First-principles data

compound  system  functional  remark  result
surface reaction RhO(hfac)(ads) → RhO(ads) + hfac(ads) on Rh(211)  hfac: hexafluoroacetylacetonate  rev-vdW-DF2  this method missed its lab check; the barrier may be too low, as DFT didn't follow the whole path; the saddle is mainly another motion than the bond's breaking  activation barrier relative to the adsorbed reactant 0.66 eV
gallium nitride  V_N-V_Ga complex, charge +2, spin 1, about Cs symmetry, nucleus: Ga with 4 N at 1.93 to 1.95 Å, 1.93 Å from the atom with the most spin, mean of 2 alike  PBEsol on HSE06 geometries  the isotropic part lacks core polarization  ⁶⁹Ga isotropic hyperfine coupling -40.6 MHz; axial hyperfine coupling constant b of ⁶⁹Ga (with A∥ = a + 2b) 0.89 MHz
wurtzite GaN with Y on 8.33% of the cation sites  (0001) film at 0% biaxial strain, one quasi-random Ga44Y4N48 cell  DFT (PBEsol)  not checked against measurements  low-frequency dielectric constant for E ⊥ c, clamped cell 10.70; static relative permittivity εr along c at constant strain 12.26
SiHBr* → SiH* + Br* on Si-terminated TiSi(210) (b < c < a)  -  rev-vdW-DF2  -  d(Si–Br) at the transition state for the bond being cleaved 2.94 Å; abs(ν_imag) at the TS, rigid slab 45 cm⁻¹; net Bader charge of the adsorbate at the transition state -0.71 e; ZPE correction to Ea,fwd -0.03 eV